With r2SCAN meta-GGA, we obtain for orthorhombic bismuth metasilicate (Cmc21) (remark: signs depend on the cell's orientation) a piezoelectric strain coefficient (d15) of -5.7 pC/N, a piezoelectric strain coefficient (d24) of 43.9 pC/N, a piezoelectric strain coefficient (d31) of 9.1 pC/N, a piezoelectric strain coefficient (d32) of 12.2 pC/N and a piezoelectric strain coefficient (d33) of 19.2 pC/N.

Calculations on tetragonal AgGa3As2Se2 (P-4m2) with r2SCAN meta-GGA yield a rms displacement at 298 K (Se, c) of 0.104 Å and a rms displacement at 298 K (Se, perpendicular to c) of 0.119 Å.

Calculations on the Ba 3d5/2 core level of hexagonal BaAl2O4 (P63) with HSE06 hybrid DFT yield a binding energy from the valence band top of 773.47 eV.

Calculations on AgAlSnSe4 (I-4) with r2SCAN+rVV10 yield a nearest neighbours (Al–Se) of 2.40 Å, a nearest neighbours (Sn–Se) of 2.55 Å and a nearest neighbours (Ag–Se) of 2.64 Å.

Calculations on NiPt3 (P4/mmm) with r2SCAN meta-GGA yield a percent change of axes for 1 percent of volume (a) of 0.30 and a percent change of axes for 1 percent of volume (c) of 0.40.

Calculations on Sc4N2S3 (C2/m) (at 600 K) with r2SCAN meta-GGA yield a cubic forces at classical thermal displacements percent of harmonic of 21, a four phonon percent of heat carrying phonons scattering of 16 and a tunnelling percent of conductivity of 7.

Calculations on tetragonal Han purple (I41/acd) (at 300 K) with r2SCAN meta-GGA yield a cubic forces at classical thermal displacements percent of harmonic of 14, a four phonon percent of heat carrying phonons scattering of 20 and a tunnelling percent of conductivity of 39.

With r2SCAN meta-GGA, we obtain for orthorhombic Al2SnO4F2 (Pnma) (remark: without LO-TO splitting) a highest zone-center phonon frequency of 854 cm-1.

Calculations on monoclinic In3AsSe3 (Cm) (at 300 K) with r2SCAN+rVV10 yield a frequency below which heat is carried (50%) of 36 cm-1 and a frequency below which heat is carried (90%) of 72 cm-1.

Measurements on Lu3Al5O12 (Ia-3d) find a linear thermal expansion coefficient of 8.8 10⁻⁶/K (ceramic). Calculations on cubic LuAG (Ia-3d) with r2SCAN meta-GGA yield a mean linear thermal expansion (100 K) of 2.6 ppm/K, a mean linear thermal expansion (200 K) of 5.2 ppm/K, a mean linear thermal expansion (300 K) of 6.7 ppm/K, a mean linear thermal expansion (400 K) of 7.5 ppm/K, a mean linear thermal expansion (500 K) of 8.0 ppm/K and a mean linear thermal expansion (700 K) of 8.5 ppm/K.

With r2SCAN meta-GGA, we obtain for ZrAl4C4 (P-3m1) a plasma energy of 1.8 eV, a root mean square Fermi speed of 0.36 ×10⁶ m/s, a coupling weighted logarithmic mean phonon energy of 37 meV, a coupling weighted root mean square phonon energy of 49 meV, a lambda times mean square phonon energy of 540 meV² and a phonon energy below which half of lambda lies of 44 meV.

Calculations on SrSi7N10 (Pc) with r2SCAN meta-GGA yield a largest shear thickness coupling k2 of 0.9 %, a largest clamped film e31f of 0.68 C/m² and a largest harvesting figure of 2.9 GPa.

With r2SCAN meta-GGA, we obtain for tetragonal BaAgSeF (P4/nmm) a mean longitudinal polar phonon of 25 meV.

Calculations on orthorhombic Sr5Sn2As6 (Pbam) with r2SCAN+rVV10 yield an isochoric specific heat at 298 K of 0.278 J/(g K).

With r2SCAN+U, we obtain for tavorite-type vanadium fluorophosphate (at 300 K) a lattice thermal conductivity of 9.0 W/(m K), an isotopically pure lattice thermal conductivity of 9.0 W/(m K), a lattice thermal conductivity in 100 nm grains of 6.3 W/(m K), a lattice thermal diffusivity of 3.8 mm²/s, an isochoric heat capacity of 2.38 MJ/(m³ K) and a heat capacity weighted anharmonic linewidth percent of frequency of 1.5.

With HSE06 with spin–orbit coupling, we obtain for electron transport in elpasolite Cs2NaScF6 (remark: The electrons are so heavy that they may hop rather than move in bands, which the calculation assumes) a highest power factor over relaxation time (300 K) of 11 ×10¹⁰ W/(m K² s), a highest power factor over relaxation time (600 K) of 8.3 ×10¹⁰ W/(m K² s) and a highest power factor over relaxation time (900 K) of 6.6 ×10¹⁰ W/(m K² s).

Calculations on monoclinic ZnIn2Te2Se2 (C2) with r2SCAN+rVV10 and r2SCAN yield an electron Frohlich coupling of 0.343, an electron polaron binding of 7.8 meV, an electron polaron mass of 0.15 m_e, a hole Frohlich coupling of 0.602, a hole polaron binding of 14 meV and a hole polaron mass of 0.29 m_e.

With r2SCAN meta-GGA, we obtain for Na2LiIrO4 (P2/m) a rms displacement at 298 K (Ir, a) of 0.060 Å, a rms displacement at 298 K (Ir, b) of 0.051 Å, a rms displacement at 298 K (Ir, c) of 0.059 Å, a rms displacement at 298 K (O, a) of 0.078 Å, a rms displacement at 298 K (O, b) of 0.076 Å and a rms displacement at 298 K (O, c) of 0.076 Å.

Calculations on monoclinic PtP2S6 (C2) with HSE06 with spin–orbit coupling yield a undoped Seebeck coefficient (900 K) of -116 μV/K.

With r2SCAN meta-GGA, we obtain for orthorhombic rubidium tetrafluoroberyllate (Pnma) an electron Frohlich coupling of 5.21, an electron polaron binding of 182 meV, an electron polaron mass of 2.2 m_e and a mean longitudinal polar phonon of 32 meV.

With r2SCAN with spin–orbit coupling, we obtain for holes in trigonal CdZnSeS (P3m1) (remark: The undoped crystal's own electrons and holes change the coefficient by 10 μV/K or more up to 10¹⁸ per cm³ at 900 K, and the second set's often at heavier doping and lower temperature too. Those values hang on the gap, and on giving electrons and holes the same relaxation time. r2SCAN usually makes a gap too narrow. HSE06 gives these bands a gap of 1.53 eV) a highest power factor over relaxation time (300 K) of 5.1 ×10¹⁰ W/(m K² s), a highest power factor over relaxation time (600 K) of 18 ×10¹⁰ W/(m K² s) and a highest power factor over relaxation time (900 K) of 34 ×10¹⁰ W/(m K² s).

With HSE06 with spin–orbit coupling, we obtain for electron transport in rhombohedral BaHf(BO3)2 (R-3c) a highest power factor over relaxation time (300 K) of 4.9 ×10¹⁰ W/(m K² s), a highest power factor over relaxation time (600 K) of 13 ×10¹⁰ W/(m K² s) and a highest power factor over relaxation time (900 K) of 21 ×10¹⁰ W/(m K² s).

With r2SCAN with spin–orbit coupling, we obtain for AgTaS3 (Cmcm) (remark: The undoped crystal's own electrons and holes change the coefficient by 10 μV/K or more up to 10¹⁹ per cm³ at 300 K, up to 10²⁰ at 600 K and up to 10²⁰ at 900 K, and the second set's often at heavier doping and lower temperature too. Those values hang on the gap, and on giving electrons and holes the same relaxation time. r2SCAN usually makes a gap too narrow. HSE06 gives these bands a gap of 0.41 eV) a undoped carriers of each sign (300 K) of 6.3e+18 per cm³, a undoped carriers of each sign (600 K) of 2.2e+19 per cm³ and a undoped carriers of each sign (900 K) of 4.5e+19 per cm³.

Calculations on tetragonal TbAgSe2 (I41md) with r2SCAN meta-GGA (remark: has imaginary modes; without LO-TO splitting) yield a highest zone-center phonon frequency of 186 cm-1.